DFT results

- RbC8 in P6/mmm: DFT-LDA D(E) averaged from about 0.2 eV below to about 0.2 eV above E_F 0.239 states/eV per atom
- (010) TaMo4 surface in Fmmm, film 8.9 angstroms in thickness: DFT-LDA D(E) averaged from about 0.2 eV below to about 0.2 eV above E_F 0.909 states/eV per atom
- (110) Heusler TiFe2Sn surface in Fm-3m, film 4.2 angstroms in thickness: WC (remark: doubtful) D(E) averaged from about 0.2 eV below to about 0.2 eV above E_F 1.604 states/eV per atom
- ThCr2Si2-type BaRu2As2 in I4/mmm, (101) surface, 7.8 Å film: DFT (r2SCAN) D(E) averaged from about 0.2 eV below to about 0.2 eV above E_F 0.820 states/eV per atom
- gold (Au), (111)-cut slab, thickness ≈ 13 Å, Al substituted for the outermost Au: DFT (PBEsol) (remark: doubtful) D(E) averaged from about 0.2 eV below to about 0.2 eV above E_F 0.247 states/eV per atom
- tungsten (W) in Im-3m, (111) surface plane, film 3.6 angstroms in thickness: DFT (PBEsol) D(E) averaged from about 0.2 eV below to about 0.2 eV above E_F 1.682 states/eV per atom
- WMo3 in C2/m, (100) surface, 8.9 Å film: DFT (r2SCAN) (remark: doubtful) D(E) averaged from about 0.2 eV below to about 0.2 eV above E_F 0.793 states/eV per atom
- (11-20) CoNiSi4 surface in R-3m, film 3.8 angstroms in thickness: DFT (PBE) D(E) averaged from about 0.2 eV below to about 0.2 eV above E_F 0.501 states/eV per atom
- (0001) BaSn3 surface in P63/mmc, film 5.4 angstroms in thickness: DFT (PBEsol) (remark: doubtful) D(E) averaged from about 0.2 eV below to about 0.2 eV above E_F 0.513 states/eV per atom
- (110) face-centered cubic platinum surface, film 8.4 angstroms in thickness: DFT (PBE) D(E) averaged from about 0.2 eV below to about 0.2 eV above E_F 2.072 states/eV per atom
- Sc2In in P63/mmc: PBE+D2 D(E) averaged from about 0.2 eV below to about 0.2 eV above E_F 1.373 states/eV per atom
- (001) face-centered cubic silver surface, film 6.1 angstroms in thickness: WC D(E) averaged from about 0.2 eV below to about 0.2 eV above E_F 0.341 states/eV per atom
- (001) fcc cobalt surface, film 5.2 angstroms in thickness: WC D(E) averaged from about 0.2 eV below to about 0.2 eV above E_F 1.452 states/eV per atom, near-E_F spin polarization -79.53 %, largest local spin magnetic moment μ_spin 1.794 Bohr magnetons
- vanadium disulfide (VS2) in P63/mmc, nanosheet, 1-layer: DFT-LDA D(E) averaged from about 0.2 eV below to about 0.2 eV above E_F 0.960 states/eV per atom, largest local spin magnetic moment μ_spin 0.004 Bohr magnetons
- CV2, (10-10) film, about 10 Å thick, with W for the outermost V: DFT (PBE) D(E) averaged from about 0.2 eV below to about 0.2 eV above E_F 0.584 states/eV per atom
- (110) YInN2 surface in P4/mmm, film 7.2 angstroms in thickness: DFT-LDA (remark: doubtful) D(E) averaged from about 0.2 eV below to about 0.2 eV above E_F 0.087 states/eV per atom
- (110) IrCuAl2 surface in Cmme, film 10.8 angstroms in thickness: DFT (PBE) D(E) averaged from about 0.2 eV below to about 0.2 eV above E_F 0.316 states/eV per atom
- LiIrGa2, (110) film, about 8 Å thick, with Ag for the outermost Li: RPBE D(E) averaged from about 0.2 eV below to about 0.2 eV above E_F 0.438 states/eV per atom
- (100) WCrSi4 surface in C2/m, film 3.8 angstroms in thickness: DFT (r2SCAN) (remark: doubtful) D(E) averaged from about 0.2 eV below to about 0.2 eV above E_F 1.182 states/eV per atom
- (100) TiW surface in Cmmm, film 6.3 angstroms in thickness: r2SCAN+SOC D(E) averaged from about 0.2 eV below to about 0.2 eV above E_F 1.511 states/eV per atom
- VCo2Sn in Fm-3m, (110) surface, 4.2 Å film: DFT (PBEsol) D(E) averaged from about 0.2 eV below to about 0.2 eV above E_F 1.295 states/eV per atom, largest local spin magnetic moment μ_spin 0.000 Bohr magnetons
- manganese selenide (MnSe) in Fm-3m, (001) surface plane, film 5.2 angstroms in thickness: DFT (PBE) (remark: not the ground state) D(E) averaged from about 0.2 eV below to about 0.2 eV above E_F 0.391 states/eV per atom, near-E_F spin polarization -35.39 %, largest local spin magnetic moment μ_spin 4.489 Bohr magnetons
- (11-20) WC-type molybdenum phosphide surface, film 6.4 angstroms in thickness: DFT (PBEsol) D(E) averaged from about 0.2 eV below to about 0.2 eV above E_F 0.749 states/eV per atom
- (010) TaMo surface in Cmmm, film 11.6 angstroms in thickness: DFT (PBEsol) D(E) averaged from about 0.2 eV below to about 0.2 eV above E_F 0.830 states/eV per atom
- (001) HfCuGe surface in I4/mmm, film 13.3 angstroms in thickness: revPBE D(E) averaged from about 0.2 eV below to about 0.2 eV above E_F 0.418 states/eV per atom
- (100) TiMoSi2 surface in Imm2, film 4.6 angstroms in thickness: DFT-LDA D(E) averaged from about 0.2 eV below to about 0.2 eV above E_F 0.639 states/eV per atom
- ferric oxide (Fe2O3) in R-3c, (0001) surface plane, film 6.6 angstroms in thickness: DFT (PBEsol) D(E) averaged from about 0.2 eV below to about 0.2 eV above E_F 0.781 states/eV per atom, near-E_F spin polarization -95.91 %, largest local spin magnetic moment μ_spin 3.356 Bohr magnetons
- (010) NbW surface in Cmme, film 9.1 angstroms in thickness: DFT (PBEsol) D(E) averaged from about 0.2 eV below to about 0.2 eV above E_F 0.852 states/eV per atom
- Li2RhPtGa4 in R-3m, (10-10) surface, 6.3 Å film: AM05 D(E) averaged from about 0.2 eV below to about 0.2 eV above E_F 0.457 states/eV per atom
- alpha-ZrSi in Pnma, (100) surface, 6.9 Å film: DFT-LDA D(E) averaged from about 0.2 eV below to about 0.2 eV above E_F 0.577 states/eV per atom
- ferrite (iron): DFT (PBEsol) D(E) averaged from about 0.2 eV below to about 0.2 eV above E_F 0.963 states/eV per atom, average band velocity magnitude at E_F 3.990 10⁵ m/s, near-E_F spin polarization 46.97 %, largest local spin magnetic moment μ_spin 2.223 Bohr magnetons [observed: ordered moment = 2.22 μB (bcc, for Fe, polarised neutron diffraction)]
- (010) marcasite-type sodium superoxide surface, film 5.6 angstroms in thickness: DFT (r2SCAN) D(E) averaged from about 0.2 eV below to about 0.2 eV above E_F 1.030 states/eV per atom